Computed values

H-covered Si(100)-p(2×1) with all dimers doubly occupied (one H per dimer Si), Si atom (in C4H12NSi; bonded to 2 H and N, and to Si of the surface) of the adsorbed product of the step Si-H* + SiH2(NEt2)2 → Si-SiH2(NEt2)* + HNEt2, adsorption density 0.85 nm⁻² by PBEsol ΔSCF on r2SCAN+rVV10 geometries (remark: not checked against measurements; the product may have lower forms) → core-level Si 2p3/2 binding-energy shift (relative to Si bonded to 2 H and 2 N in gaseous SiH2(NEt2)2) -1.16 eV
an isolated pair of neutral K and Y atoms, lowest electronic state found, spin-unrestricted by scalar-relativistic r2SCAN → expectation value of S² (1.2 Å apart) 1.00, expectation value of S² (1.3 Å apart) 1.01, expectation value of S² (1.4 Å apart) 2.11, expectation value of S² (1.5 Å apart) 2.01, expectation value of S² (1.6 Å apart) 2.01, expectation value of S² (1.8 Å apart) 2.04
metallic rhodium in Fm-3m, pulled along [100] under a steady isostatic pressure of 8 GPa, otherwise free to deform, stress and strain zeroed after pressurization by r2SCAN (remark: run without spin, though a magnetic state lies lower at the highest stress) → true tensile stress (at 1% tensile strain) 3.58 GPa, true tensile stress (at 2.5% tensile strain) 8.73 GPa, true tensile stress (at 5% tensile strain) 16.7 GPa, true tensile stress (at 7.5% tensile strain) 23.7 GPa, true tensile stress (at 10% tensile strain) 29.5 GPa
β-Si3N4 (0001) with surface densities of 6.0 nm⁻² for NH2 and 6.0 nm⁻² for NH, O atom (in CO; bonded to C; accepting an H bond from N) of reacted CO (turned into CH2NO (with NH2 from the slab, on Si)), adsorption density 0.67 nm⁻² by r2SCAN ΔSCF on r2SCAN+rVV10 geometries (remark: not checked against measurements; other products may be lower; less sure, as electrons probably drifted into a level that the hole pulls down) → core-level O 1s binding-energy shift (relative to O bonded to C in gaseous CO) -7.82 eV, final-state (screening) part of the O 1s shift (relative to O bonded to C in gaseous CO) -3.28 eV
the aqueous cleavage of the Si-O bond of Si(CH3)2(OH)-OH (a cluster model of a low-k organosilicate) by H3PO4, 3 further explicit waters, etchant at 1 mol/L, direct path with no adduct by ωB97M-V/C-PCM//B3LYP-D4 (remark: this method missed its lab check) → Gibbs energy of the reactant complex relative to the separated reactants (25 °C) 11.2 kJ/mol, Gibbs energy of the transition state relative to the separated reactants (Si-O forms, Si-O breaks and 2 H transfers, 25 °C) 92.9 kJ/mol, Gibbs energy of the product complex relative to the separated reactants (25 °C) -0.7 kJ/mol
bixbyite indium sesquioxide in Ia-3, N substitutional on O neighboring a N substitutional on O, charge +1, spin 1/2, about C2 symmetry, nucleus: O with 4 In at 2.11 to 2.24 Å, 2.92 Å from the atom with the most spin, mean of 2 alike by DD-PBE0 on HSE06 geometries → quadrupole coupling eQVzz/h of ¹⁷O 1.07 MHz, net spin on the atom (in its Voronoi cell) 0.005 electrons
quartz (silicon dioxide) in P3221, C substitutional on Si, charge -1, spin 1/2, about C1 symmetry, nucleus: O with 1 C at 1.36 Å and 1 Si at 1.63 Å, 1.36 Å from the atom with the most spin, the lower in isotropic coupling's size of 2 such by HSE06 (remark: this charge is never the stable one) → net p spin on the atom (in its PAW sphere) 0.068 electrons
gas-phase protolysis CoCp2 + N2H4 → Co(NH2NH)Cp + CpH by transition-state theory with Eckart tunneling on PW6B95-D3(BJ)//ωB97X-D3(BJ) (remark: the same calculation in ωB97M-V missed its lab check on rates) → log10 of the rate constant in cm³ molecule⁻¹ s⁻¹ (100 °C, high-pressure limit) -32.5, log10 of the rate constant in cm³ molecule⁻¹ s⁻¹ (200 °C, high-pressure limit) -28.6, log10 of the rate constant in cm³ molecule⁻¹ s⁻¹ (300 °C, high-pressure limit) -26.0, log10 of the rate constant in cm³ molecule⁻¹ s⁻¹ (400 °C, high-pressure limit) -24.1
wurtzite-type GaN doped with beryllium on 4.17% of the cation sites and oxygen on 4.17% of the anion sites, fully relaxed Ga46Be2N46O2 supercell, one special quasi-random structure by r2SCAN+rVV10 → mean Born effective charge of O (perpendicular to c) -2.47 e, mean Born effective charge of O (along c) -2.74 e
hydroxylated m-HfO2(-111) surface (OH coverage: 2.3 nm⁻² terminal, 2.3 nm⁻² bridging), band of the bend of OH bonded to two Hf (the highest in wavenumber of 5 such; one mode per cell) at the reacting site after the step O-H* + HfBr4 → O-HfBr3* + HBr, simulation cell of 1.3 nm² by PBEsol (remark: not checked against measurements; the product may have lower forms) → infrared intensity (per cell, field normal to the surface) 0.2 km/mol
gas-phase electron-impact dissociative ionization e + GaFBr2 → GaBr2⁺ + F + 2e by PBE0-D3(BJ)//ωB97X-D3(BJ) (remark: not checked against measurements) → thermochemical threshold energy at 0 K 12.79 eV
the gas-phase reaction BBr3 + NH3 → BBr2(NH2) + HBr by transition-state theory on r2SCAN-D4//PBE0-D3(BJ) (remark: not checked against measurements; the barrier from the reactants' complex may be much higher) → log10 of the rate per molecule in s⁻¹ under 100 Pa of the co-reactant (200 °C) 3.6, log10 of the rate per molecule in s⁻¹ under 100 Pa of the co-reactant (300 °C) 3.4, log10 of the rate per molecule in s⁻¹ under 100 Pa of the co-reactant (400 °C) 3.3